{"compound": "bcc tantalum(110)/tetragonal strontium orthotitanate (001)", "method": "r2SCAN+rVV10", "remark": "this method failed a lab check: work of separation", "work of separation [J/m²]": 1.77}
{"compound": "monoclinic CuAl(10-1)/orthorhombic dicesium trisulfide (110)", "method": "r2SCAN+rVV10", "remark": "this method failed a lab check: work of separation", "work of separation [J/m²]": 0.85}
{"compound": "ScCu2Ga on β-Ga2O3(100)", "method": "r2SCAN", "interface energy [J/m²]": -2.95}
{"compound": "palladium monosilicide/α-Ga2O3(11-20) interface", "method": "r2SCAN", "interface energy [J/m²]": -0.93}
{"compound": "cubic scandium monosulfide (100)/hexagonal beryllium oxide (10-10) stack", "method": "r2SCAN+rVV10 with HSE06 band edges", "remark": "this method failed a lab check: a barrier's change between two metals on one substrate", "electron barrier [eV]": 3.89, "hole barrier [eV]": 5.71}
{"compound": "titanium aluminide/H-terminated diamond(100) interface", "method": "r2SCAN with HSE06 band edges", "remark": "this method failed its lab check", "electron barrier [eV]": 3.86, "hole barrier [eV]": 1.43}
{"compound": "β-Ag2MoO4(110)/monoclinic hafnium trisulfide (001) heterojunction", "method": "r2SCAN+rVV10 with HSE06 band edges", "valence offset (film less substrate) [eV]": 0.40, "conduction offset (film less substrate) [eV]": 1.96}
{"compound": "a-ScO1.29N0.14/silicon stack", "method": "dielectric-dependent PBE0", "remark": "a learned potential made the glass; this method failed its lab check", "calculated insulator gap [eV]": 5.055}
{"compound": "HfRh3/4H-SiC(000-1) interface", "method": "r2SCAN with HSE06 band edges", "remark": "this method failed its lab check", "electron barrier [eV]": 1.46, "hole barrier [eV]": 1.68}
{"compound": "Ti in place of Ni at the interface of NiSi0.5Ge0.5(10-1) on Si0.5Ge0.5(111)", "system": "0.94×10¹⁴ per cm²", "method": "r2SCAN", "remark": "an idealized interface; this method failed its lab check", "segregation energy (from the interior of NiSi0.5Ge0.5) [eV]": -1.28, "shift of the electron barrier (doped less clean) [eV]": 0.10}
{"compound": "indium monoselenide/tungsten disulfide van der Waals heterostructure", "method": "HSE06 with r2SCAN's spin-orbit shift", "calculated lower sheet's gap [eV]": 2.044, "calculated upper sheet's gap [eV]": 2.388}
{"compound": "interface between rhenium(0001) and zinc oxide (10−10)", "method": "r2SCAN+rVV10 with HSE06 band edges", "electron barrier [eV]": -0.04}
{"compound": "H as an interstitial at the interface of TiSi(010) on Si(110)", "system": "0.8×10¹⁴ per cm²", "method": "r2SCAN", "remark": "an idealized interface; this method failed its lab check", "shift of the electron barrier (doped less clean) [eV]": 0.03}
{"compound": "VRh3 on c-BN(110)", "method": "r2SCAN", "interface energy [J/m²]": 3.67}
{"compound": "hexagonal technetium(10-10)/rhombohedral KNdS2(10-14) stack", "method": "r2SCAN+rVV10 with HSE06 band edges", "remark": "this method failed a lab check: a barrier's change between two metals on one substrate; 4f levels left out", "electron barrier [eV]": 0.61, "hole barrier [eV]": 2.46}
{"compound": "Pt(111) on ZrO2-ended BaZrO3(001) (cubic perovskite structure)", "method": "r2SCAN+rVV10", "spacing [Å]": 2.27}
{"compound": "Pd3Tc/a-SiO2", "method": "r2SCAN with HSE06 band edges", "remark": "a learned potential made the glass; doubtful", "hole barrier [eV]": 4.69}
{"compound": "CaMg2/zinc oxide (10-10) interface", "method": "r2SCAN", "interface energy [J/m²]": -6.80}
{"compound": "P63/mmc NbSe2(0001) on P3221 SiO2(10-10)", "method": "r2SCAN+rVV10", "shortest distance across [Å]": 1.86}
{"compound": "Tl on Ge(001)", "method": "r2SCAN with HSE06 band edges", "electron barrier [eV]": 0.71, "hole barrier [eV]": -0.05}
{"compound": "Au3Cu/aluminum phosphide (110) interface", "method": "r2SCAN with HSE06 band edges", "remark": "this method failed its lab check", "electron barrier [eV]": 1.17, "hole barrier [eV]": 1.09}
{"compound": "cubic carbon(110)/tetragonal niobium dioxide (100)", "method": "r2SCAN+rVV10", "shortest distance across [Å]": 1.41}
{"compound": "Ti3Ir on Si(001)", "method": "r2SCAN", "interface energy [J/m²]": 0.22}
{"compound": "orthorhombic nickel germanide (001)/cubic barium oxide (100)", "method": "r2SCAN+rVV10", "shortest distance across [Å]": 1.83, "interface dipole [eV]": 2.86}